According to HSE06, a neutral silicon antisite on the platinum site in rhombohedral Ca<sub>2</sub>PtSi in R3m (relative to the pure elements, supercell of 28 atoms) (remark: doubtful: it includes the strain energy of another functional's geometry) has a formation energy of 1.50 eV.
At the PBEsol level, a neutral Sn vacancy in Rh5Sn in Cmmm (36-atom cell, Rh-rich) shows a formation energy of 2.61 eV.
At the r2SCAN+D3(BJ)-ATM level, a neutral native gold interstitial in tetragonal Sr<sub>8</sub>Pd<sub>5</sub>Au in I-4 (relative to the pure elements, supercell of 28 atoms) (remark: doubtful: the cell, or its vacuum, may be too small for this result) shows a formation energy of -0.52 eV.
According to rMS-RPBEl, a neutral arsenic antisite on the phosphorus site (site 2 of 2) in monoclinic Ga<sub>7</sub>P<sub>2</sub>As<sub>5</sub> in Cm (relative to the pure elements, supercell of 28 atoms) (remark: doubtful: it includes the strain energy of another functional's geometry) has a formation energy of 0.15 eV.
At the PBEsol level, a neutral zinc monovacancy (site 4 of 7) in trigonal HgZn<sub>7</sub>S<sub>4</sub>Te<sub>4</sub> in P3m1 (relative to the pure elements, supercell of 48 atoms) shows a formation energy of 1.48 eV.
According to PBEsol, a neutral zinc monovacancy in monoclinic MgCdZnSe<sub>3</sub> in Cm (relative to the pure elements, supercell of 36 atoms) has a formation energy of 3.66 eV.
According to r2SCAN+SOC, a neutral selenium monovacancy (site 1 of 2) in orthorhombic Sc<sub>4</sub>BiSe<sub>3</sub> in Pmmm (relative to the pure elements, supercell of 32 atoms) (remark: doubtful: it includes the strain energy of another functional's geometry) has a formation energy of 4.30 eV.
According to rVV10, a neutral selenium monovacancy in trigonal NiSe in P-3m1 (36-site supercell, μ_Ni at the Ni-rich limit) has a formation energy of 1.91 eV.
At the AM05 level, a neutral rhodium antisite on the palladium site in cubic RhPdCuAl in F-43m (relative to the pure elements, supercell of 32 atoms) (remark: doubtful: it includes the strain energy of another functional's geometry) shows a formation energy of 0.41 eV.
At the r²SCAN level, a neutral silver antisite on the lanthanum site (17-fold site) in monoclinic La<sub>3</sub>Ag<sub>5</sub>Zn<sub>6</sub> in C2/m (relative to the pure elements, supercell of 28 atoms) shows a formation energy of 2.22 eV.
According to SevenNet-l3i5 (machine-learned potential), a neutral phosphorus monovacancy in orthorhombic In<sub>3</sub>GaP<sub>2</sub>As<sub>2</sub> in Fmm2 (relative to the pure elements, supercell of 32 atoms) has a formation energy of 2.17 eV.
At the PBEsol level, a neutral barium monovacancy (site 1 of 2) in tetragonal Ba<sub>3</sub>ZrTa<sub>2</sub>O<sub>9</sub> in P4/mmm (relative to the pure elements, supercell of 30 atoms) shows a formation energy of 2.36 eV.
According to r2SCAN+SOC, a neutral silicon monovacancy (10-fold site) in tetragonal Mo<sub>3</sub>Si<sub>4</sub> in I4/mmm (35-site supercell, μ_Mo at the Mo-rich limit) has a formation energy of 2.00 eV.
According to HSE06+D3(BJ), a neutral zirconium monovacancy in trigonal Zr<sub>2</sub>Pt<sub>3</sub>Se<sub>10</sub> in P-3m1 (relative to the pure elements, supercell of 45 atoms) (remark: doubtful: it includes the strain energy of another functional's geometry) has a formation energy of 8.73 eV.
At the r²SCAN level, a neutral native lanthanum interstitial in monoclinic La<sub>2</sub>Se<sub>3</sub> in P2<sub>1</sub>/m (30-site supercell, μ_Se at the Se-rich limit) shows a formation energy of 5.11 eV.
At the PET-OMAD-S (machine-learned potential) level, a neutral scandium antisite on the copper site in rhombohedral Sc<sub>4</sub>IrNiCu<sub>2</sub> in R-3m (relative to the pure elements, supercell of 32 atoms) shows a formation energy of 1.31 eV.
At the GAM level, a neutral oxygen monovacancy in tetragonal TlIO<sub>4</sub> in I4<sub>1</sub>/a (relative to the pure elements, supercell of 24 atoms) shows a formation energy of -0.37 eV.
According to optB88-vdW, a neutral lanthanum monovacancy (next to 16 Al) in tetragonal La<sub>2</sub>AuAl<sub>7</sub> in P4mm (relative to the pure elements, supercell of 40 atoms) (remark: doubtful: it includes the strain energy of another functional's geometry) has a formation energy of 3.27 eV.
At the AM05 level, a neutral iridium antisite on the gallium site in tetragonal Sr<sub>2</sub>Ir<sub>2</sub>GaSi in P4mm (relative to the pure elements, supercell of 24 atoms) (remark: doubtful: it includes the strain energy of another functional's geometry) shows a formation energy of 2.10 eV.
According to r²SCAN, a neutral silicon monovacancy (4-fold site) in tetragonal Ba<sub>2</sub>ZnGa<sub>4</sub>Si<sub>3</sub> in P-4m2 (relative to the pure elements, supercell of 30 atoms) has a formation energy of -0.22 eV.
At the PBEsol level, a neutral Cu vacancy in LaCuO3 in R-3c (40-atom cell, from the pure elements) (remark: doubtful: two programs disagree under PBEsol) shows a formation energy of 2.66 eV.
At the PET-OMat-S (machine-learned potential) level, a neutral zinc monovacancy (site 6 of 7) in triclinic MgZn<sub>7</sub>S<sub>7</sub>Te in P1 (relative to the pure elements, supercell of 32 atoms) shows a formation energy of 3.52 eV.
According to HSE06, a neutral zinc monovacancy in cubic Ir<sub>7</sub>Zn in Fm-3m (32-site supercell, μ_Zn at the Zn-rich limit) (remark: doubtful: it includes the strain energy of another functional's geometry) has a formation energy of 2.67 eV.
According to PBEsol, a neutral platinum monovacancy (site 3 of 3) in tetragonal Ca<sub>2</sub>Pt<sub>4</sub>AgGa<sub>3</sub> in P-4m2 (relative to the pure elements, supercell of 40 atoms) has a formation energy of 1.00 eV.
At the r2SCAN+rVV10 level, a neutral selenium monovacancy (site 1 of 6) in monoclinic TaWMoSe<sub>6</sub> in Cm (relative to the pure elements, supercell of 27 atoms) shows a formation energy of 3.11 eV.
At the TM level, a neutral native strontium interstitial in tetragonal BaSr<sub>5</sub>Mg<sub>4</sub> in P4/mmm (relative to the pure elements, supercell of 40 atoms) (remark: doubtful: it includes the strain energy of another functional's geometry) shows a formation energy of 1.46 eV.
At the HSE06+D3(BJ) level, a neutral sulfur antisite on the selenium site (site 1 of 4) in trigonal Hf<sub>2</sub>TiS<sub>2</sub>Se<sub>4</sub> in P3m1 (relative to the pure elements, supercell of 36 atoms) (remark: doubtful: it includes the strain energy of another functional's geometry) shows a formation energy of -0.29 eV.
According to WC, a neutral native nitrogen interstitial in monoclinic ScInN<sub>2</sub> in C2/c (relative to the pure elements, supercell of 32 atoms) (remark: doubtful: it includes the strain energy of another functional's geometry) has a formation energy of 3.09 eV.
At the r2SCAN+D3(BJ)-ATM level, the neutral oxygen interstitial in rhombohedral Ga<sub>3</sub>PSb<sub>2</sub> in R3 (relative to the pure elements, supercell of 24 atoms) shows a formation energy of -2.06 eV.
At the HSE06 level, a neutral gallium monovacancy (site 2 of 3) in orthorhombic InGa<sub>5</sub>P<sub>4</sub>As<sub>2</sub> in C222 (relative to the pure elements, supercell of 24 atoms) (remark: doubtful: it includes the strain energy of another functional's geometry) shows a formation energy of 4.69 eV.
According to HSE06, a neutral tellurium antisite on the silicon site (4-fold site) in a sheet of Si<sub>2</sub>Te<sub>3</sub> (30-site supercell, μ_Si at the Si-rich limit) (remark: doubtful: it includes the strain energy of another functional's geometry) has a formation energy of 1.30 eV.
According to PBEsol, a neutral phosphorus monovacancy (next to 3 Al and 1 In) in triclinic In<sub>3</sub>Al<sub>3</sub>P<sub>2</sub>Sb<sub>4</sub> in P1 (relative to the pure elements, supercell of 24 atoms) has a formation energy of 2.65 eV.